Calculated properties

MnPdS₂ in R3̄m, (112̄0) facet, film 6.2 angstroms in thickness
functional: PBEsol+DMFT
theoretical band gap: 0.00 eV

Ag₂InSr₂ in C2/c, (100) facet, film 15.4 angstroms in thickness
functional: HSE
theoretical band gap: 0.00 eV

potassium hexafluoroantimonate in Fm3̄m, (001) facet, film 9.0 angstroms in thickness
functional: PBEsol+D3(BJ)
theoretical band gap: 4.85 eV

HfSSe in C2/m, ultrathin sheet, 3 ML
functional: r²SCAN
theoretical band gap: 1.00 eV

calcium hexafluorotitanate in Fm3̄m, (001) facet, film 16.5 angstroms in thickness
functional: HSE
theoretical band gap: 6.94 eV

LiTaIrAl in F-43m, (110) surface, 19.4 Å film
functional: HSE
theoretical band gap: 0.00 eV

AlCo₂Ti, film, in (100) orientation,, about 9 Å thick, orientation given in the ordered crystal's axes, with gallium in place of the outermost aluminum
functional: vdW-DF-C09
theoretical band gap: 0.00 eV

γ-tellurium dioxide in P2₁2₁2₁, (100) facet, film 10.7 angstroms in thickness
functional: GGA-PBEsol
theoretical band gap: 2.75 eV
expt.: bulk TeO2 (α, P41212): optical gap 3.75 eV

ZrGeO4 in I41/amd
functional: HSE
remark: doubtful: two programs disagree under PBEsol
theoretical band gap: 6.42 eV

S₃SnSr₂ in C2/c
functional: HSEsol
theoretical band gap: 2.57 eV

IrS₄Sn in P2/m, ultrathin sheet, 1-layer
functional: r2SCAN+D3(BJ)
remark: doubtful: the cells may differ in a second way, such as a distortion that only some of them made, so their differences needn't come from the stated change
theoretical band gap: 0.00 eV

CuMg₂Ni in Fm3̄m, (110) facet, film 8.7 angstroms in thickness
functional: HSE
theoretical band gap: 0.00 eV

AlAu₃Pd₄ in I4/mmm, (100) facet, film 4.1 angstroms in thickness
functional: r²SCAN
theoretical band gap: 0.00 eV

MnRhZr₂ in P4/mmm, (110) facet, film 11.3 angstroms in thickness
functional: HSE
theoretical band gap: 0.00 eV

In₂TaTi₃ in P3̄m1, (112̄0) facet, film 9.3 angstroms in thickness
functional: GGA-PBEsol
theoretical band gap: 0.00 eV

Cd4ZnS5 in I-4
functional: v2-sregTM
theoretical band gap: 1.42 eV

Ge₂Mn₃SiZr₃, film, in (101̄0) orientation,, thickness ≈ 11 Å, indices referred to the ordered cell
functional: HSE
theoretical band gap: 0.00 eV

Br₂Cl₄MoRb₂ in I4/mmm
functional: HSE
theoretical band gap: 1.38 eV

GaPd₂Y in Pnma
functional: HSE
theoretical band gap: 0.00 eV

MgLaY, (100) film, about 8 Å thick
functional: r²SCAN
theoretical band gap: 0.00 eV

F₆NaOs in C2
functional: BLYP
theoretical band gap: 1.13 eV

AgAuLa₃ in Cmcm
functional: HSE
theoretical band gap: 0.00 eV

Ge₂HfSc₂ in P4/mbm, (100) facet, film 3.6 angstroms in thickness
functional: HSEsol
theoretical band gap: 0.00 eV

Bi2AsTe in R-3m, (10-10) surface, 6.5 Å film
functional: r2SCAN+SOC
theoretical band gap: 0.00 eV